DFT results

A $\mathrm{Pd_{Al}}$ center in alpha-Al$_2$O$_3$ (R$\bar{3}$c) (charge 0, spin 1/2, about C1 symmetry, nucleus: O with 3 Al at 1.82 to 1.96 Å and 1 Pd at 2.14 Å, 2.14 Å from the atom with the most spin) was studied in hybrid DFT (HSE06), where its ¹⁷O principal hyperfine coupling constant (smallest in magnitude) equals -49.6 MHz, its ¹⁷O principal hyperfine coupling constant (middle by magnitude) equals -49.7 MHz, its ¹⁷O A-tensor eigenvalue of largest magnitude equals -127 MHz and its core contribution to the ¹⁷O Fermi contact term equals 20.6 MHz. S on O's site next to a vacancy of O in alpha-quartz SiO2 (P3221) (charge +1, spin 1/2, about C1 symmetry, nucleus: O with 2 Si at 1.61 to 1.63 Å, 1.63 Å from the atom with the most spin) was studied in hybrid DFT (HSE06) (remark: this charge is never the stable one), where its ¹⁷O principal hyperfine coupling constant (smallest in magnitude) equals -23.5 MHz, its ¹⁷O principal hyperfine coupling constant (middle by magnitude) equals -24.5 MHz, its ¹⁷O A-tensor eigenvalue of largest magnitude equals -59.3 MHz and its core contribution to the ¹⁷O Fermi contact term equals 8.92 MHz. N on O's site next to Ti on Hf's site in monoclinic HfO2 (P21/c) (charge +2, spin 1/2, on the O site with 3 Hf at a mean 2.08 Å, about C1 symmetry, nucleus: O with 1 N at 1.37 Å, 2 Hf at 2.23 to 2.26 Å and 1 Ti at 2.26 Å, 1.37 Å from the atom with the most spin) was studied in hybrid DFT (HSE06), where its ¹⁷O principal hyperfine coupling constant (smallest in magnitude) equals 5.49 MHz, its ¹⁷O principal hyperfine coupling constant (middle by magnitude) equals 11.4 MHz, its ¹⁷O A-tensor eigenvalue of largest magnitude equals -52.0 MHz and its core contribution to the ¹⁷O Fermi contact term equals 15.4 MHz. A $\mathrm{Ni_{Zr}}$ center in monoclinic ZrO$_2$ (charge -1, spin 1/2, about C1 symmetry, nucleus: O with 1 Ni at 1.87 Å and 2 Zr at 2.06 to 2.14 Å, 1.87 Å from the atom with the most spin) was studied in hybrid DFT (HSE06), where its ¹⁷O principal hyperfine coupling constant (smallest in magnitude) equals -8.98 MHz, its ¹⁷O principal hyperfine coupling constant (middle by magnitude) equals 9.62 MHz, its ¹⁷O A-tensor eigenvalue of largest magnitude equals -9.99 MHz and its core contribution to the ¹⁷O Fermi contact term equals -6.61 MHz. Within hybrid DFT (HSE06), a $\mathrm{Os_{Sn}}$ center in tetragonal rutile SnO$_2$ (charge +1, spin 3/2, about D2h symmetry, nucleus: O with 3 Sn at 2.05 to 2.07 Å, 4.24 Å from the atom with the most spin, mean of 8 alike) is found to have a ¹⁷O principal hyperfine coupling constant (smallest in magnitude) of -0.24 MHz, a ¹⁷O principal hyperfine coupling constant (middle by magnitude) of -0.32 MHz, a ¹⁷O A-tensor eigenvalue of largest magnitude of -1.09 MHz and a core contribution to the ¹⁷O Fermi contact term of 0.14 MHz. The $\mathrm{Y_{Ge}}$–$\mathrm{P_{Ge}}$ complex in quartz-type GeO$_2$ (charge +1, spin 1/2, about C1 symmetry, nucleus: O with 1 Ge at 1.71 Å and 1 Y at 2.06 Å, 2.87 Å from the atom with the most spin) was studied in hybrid DFT (HSE06) (remark: a lower, rearranged state exists), where its ¹⁷O principal hyperfine coupling constant (smallest in magnitude) equals -1.89 MHz, its ¹⁷O principal hyperfine coupling constant (middle by magnitude) equals -2.03 MHz, its ¹⁷O A-tensor eigenvalue of largest magnitude equals -24.8 MHz and its core contribution to the ¹⁷O Fermi contact term equals 6.30 MHz. Ir on Ti's site in tetragonal SrTiO3 (I4/mcm) (charge +1, spin 1, about C1 symmetry, nucleus: O with 1 Ir at 1.96 Å, 1 Ti at 2.00 Å and 2 Sr at 2.65 to 2.75 Å, 1.96 Å from the atom with the most spin, mean of 2 alike) was studied in hybrid DFT (HSE06) (remark: some of the distortion may be the host's own), where its ¹⁷O principal hyperfine coupling constant (smallest in magnitude) equals 3.09 MHz, its ¹⁷O principal hyperfine coupling constant (middle by magnitude) equals 4.20 MHz, its ¹⁷O A-tensor eigenvalue of largest magnitude equals -13.4 MHz and its core contribution to the ¹⁷O Fermi contact term equals 3.85 MHz. Within hybrid DFT (HSE06), the $\mathrm{Na_{Mg}}$–$\mathrm{Li_{Mg}}$ complex in B1 MgO (charge -1, spin 1/2, about Cs symmetry, nucleus: O with 6 Mg at 2.11 to 2.17 Å, 2.7 Å from the atom with the most spin) (remark: HSE06, which gave the structure, may spread the hole too far) is found to have a ¹⁷O principal hyperfine coupling constant (smallest in magnitude) of 6.92 MHz, a ¹⁷O principal hyperfine coupling constant (middle by magnitude) of 6.96 MHz, a ¹⁷O A-tensor eigenvalue of largest magnitude of -63.9 MHz and a core contribution to the ¹⁷O Fermi contact term of 20.0 MHz. Within hybrid DFT (HSE06), the $\mathrm{H_{i}}$–$\mathrm{H_{i}}$ complex in cubic Y$_2$O$_3$ (charge -1, spin 1/2, about C3 symmetry, nucleus: O with 4 Y at 2.26 to 2.35 Å and 1 H at 2.40 Å, 2.4 Å from the atom with the most spin, mean of 3 alike) (remark: this charge is never the stable one) is found to have a ¹⁷O principal hyperfine coupling constant (smallest in magnitude) of -7.94 MHz, a ¹⁷O principal hyperfine coupling constant (middle by magnitude) of -8.08 MHz, a ¹⁷O A-tensor eigenvalue of largest magnitude of -47.4 MHz and a core contribution to the ¹⁷O Fermi contact term of 11.1 MHz. Within hybrid DFT (HSE06), the $\mathrm{Si_{C}}$–$\mathrm{O_{C}}$ complex in 4H-SiC (4H polytype, charge +1, spin 1/2, on the hexagonal site of C and the quasi-cubic site of C, about Cs symmetry, nucleus: O with 3 Si at 1.78 to 1.81 Å, part of the defect, 2.7 Å from the atom with the most spin) (remark: this charge is never the stable one) is found to have a ¹⁷O principal hyperfine coupling constant (smallest in magnitude) of -130 MHz, a ¹⁷O principal hyperfine coupling constant (middle by magnitude) of -130 MHz, a ¹⁷O A-tensor eigenvalue of largest magnitude of -156 MHz and a core contribution to the ¹⁷O Fermi contact term of 4.57 MHz. Within hybrid DFT (HSE06), Rh on Ti's site in rutile TiO2 (P42/mnm) (charge +2, spin 3/2, about C2 symmetry, nucleus: O with 3 Ti at 1.93 to 1.99 Å, 4.5 Å from the atom with the most spin, mean of 4 alike) (remark: the ground state is unsure) is found to have a ¹⁷O principal hyperfine coupling constant (smallest in magnitude) of 0.21 MHz, a ¹⁷O principal hyperfine coupling constant (middle by magnitude) of 0.29 MHz, a ¹⁷O A-tensor eigenvalue of largest magnitude of -1.89 MHz and a core contribution to the ¹⁷O Fermi contact term of 0.52 MHz. The $\mathrm{Y_{Hf}}$–$\mathrm{Sr_{Hf}}$ complex in HfZrO$_4$ (Pc) (polar orthorhombic phase, Hf and Zr in alternate (001) planes, charge 0, spin 1/2, about C1 symmetry, nucleus: O with 2 Zr at 2.07 to 2.08 Å, 1 Y at 2.25 Å and 1 Sr at 2.86 Å, 2.63 Å from the atom with the most spin) was studied in hybrid DFT (HSE06) (remark: a lower, rearranged state exists), where its ¹⁷O principal hyperfine coupling constant (smallest in magnitude) equals -2.08 MHz, its ¹⁷O principal hyperfine coupling constant (middle by magnitude) equals -2.30 MHz, its ¹⁷O A-tensor eigenvalue of largest magnitude equals -28.8 MHz and its core contribution to the ¹⁷O Fermi contact term equals 7.39 MHz. The $\mathrm{Zn_{Ga}}$–$\mathrm{Li_{Ga}}$ complex in beta-Ga$_2$O$_3$ (C2/m) (charge 0, spin 1/2, on the Ga site with 4 O at a mean 1.84 Å and the Ga site with 4 O at a mean 1.84 Å, about C1 symmetry, nucleus: O with 2 Ga at 1.85 to 1.96 Å and 1 Zn at 1.94 Å, 2.28 Å from the atom with the most spin) was studied in hybrid DFT (HSE06), where its ¹⁷O principal hyperfine coupling constant (smallest in magnitude) equals -27.3 MHz, its ¹⁷O principal hyperfine coupling constant (middle by magnitude) equals -27.4 MHz, its ¹⁷O A-tensor eigenvalue of largest magnitude equals -188 MHz and its core contribution to the ¹⁷O Fermi contact term equals 45.6 MHz. Within hybrid DFT (HSE06), Cu on Zn's site next to interstitial Li in wurtzite ZnO (P63mc) (charge +1, spin 1/2, about C1 symmetry, nucleus: O with 1 Cu at 1.96 Å and 3 Zn at 2.00 to 2.02 Å, 1.96 Å from the atom with the most spin) is found to have a ¹⁷O principal hyperfine coupling constant (smallest in magnitude) of -20.9 MHz, a ¹⁷O principal hyperfine coupling constant (middle by magnitude) of -20.9 MHz, a ¹⁷O A-tensor eigenvalue of largest magnitude of -62.4 MHz and a core contribution to the ¹⁷O Fermi contact term of 10.9 MHz. Within hybrid DFT (HSE06), the $\mathrm{Si_{Hf}}$–$\mathrm{Al_{Si}}$ complex in zircon-type HfSiO$_4$ (charge 0, spin 1/2, about C1 symmetry, nucleus: O with 1 Si at 1.64 Å and 1 Hf at 2.12 Å, 2.18 Å from the atom with the most spin) (remark: a lower, rearranged state exists) is found to have a ¹⁷O principal hyperfine coupling constant (smallest in magnitude) of -16.6 MHz, a ¹⁷O principal hyperfine coupling constant (middle by magnitude) of -18.0 MHz, a ¹⁷O A-tensor eigenvalue of largest magnitude of -232 MHz and a core contribution to the ¹⁷O Fermi contact term of 60.0 MHz.